Simulation summary

## Zn3CdMgTe5, (010) film, ca. 9 Å thick, in the ordered crystal's own setting, outermost Te sites occupied by S
HISS results
electron affinity (EA): 3.5 eV

## (010) orthorhombic Na3Sr2CaSb2Bi surface (Amm2, orthorhombic), film thickness 20.9 Å
r2SCAN meta-GGA results
electron affinity (EA): 2.0 eV

## (11-20) rhombohedral Ga3InBP5 surface (R3m, rhombohedral), film thickness 3.8 Å
HSE06 hybrid DFT results
electron affinity (EA): 3.6 eV

## (010) orthorhombic Ag2K2GeSe4 surface (Fddd, orthorhombic), film thickness 10.2 Å
rSCAN results
electron affinity (EA): 3.6 eV

## BaSnS3 (Pnma), (001) surface, 14.5 Å film
HSE06 hybrid DFT results
electron affinity (EA): 3.4 eV

## LuBiO4 (P2/c), (010) surface, 10.8 Å film
rev-vdW-DF2 results
remark: doubtful: the cells may differ in a second way, such as a distortion that only some of them made, so their differences needn't come from the stated change
electron affinity (EA): 6.3 eV

## (100) tetragonal SnHgCs2Te4 surface (I-42m, tetragonal), film thickness 9.0 Å
SG4 results
electron affinity (EA): 3.7 eV

## Ti2RuNiSb2 (I-42d), (110) surface, 4.2 Å film
r²SCAN+rVV10 results
electron affinity (EA): 4.0 eV

## HgHI (P1), sheet, 1 layer
HSEsol results
electron affinity (EA): 4.2 eV

## In3AlAs4 (P3m1), (11-20) surface, 10.5 Å film
r2SCAN meta-GGA results
electron affinity (EA): 4.0 eV

## ordered PtS0.5Se1.5, neutral sulfur on the platinum site (next to 1 S and 5 Se) in a sheet, supercell of 24 atoms
HISS results
remark: doubtful
electron affinity (EA): 4.2 eV

## (001) monoclinic ordered Zr0.5Ti0.5O2 surface (P21, monoclinic), film thickness 15.3 Å
SCAN results
electron affinity (EA): 1.2 eV

## Al5P3Sb2 (Imm2), (100) surface, 4.1 Å film
HSE06 hybrid DFT results
electron affinity (EA): 3.5 eV

## (11-20) rhombohedral SnPb3MgS5 surface (R3m, rhombohedral), film thickness 8.1 Å
BLYP results
remark: doubtful: the cells may differ in a second way, such as a distortion that only some of them made, so their differences needn't come from the stated change
electron affinity (EA): 2.8 eV

## (10-10) hexagonal Cd3S2Se surface (P63mc, hexagonal), film thickness 3.6 Å
GGA-PBEsol results
electron affinity (EA): 3.8 eV

## HfO2 (Pmn21), (100) surface, 8.5 Å film
HSE12 results
electron affinity (EA): 1.6 eV
lab value: HfO2 (phase not stated): electron affinity = 2.5 eV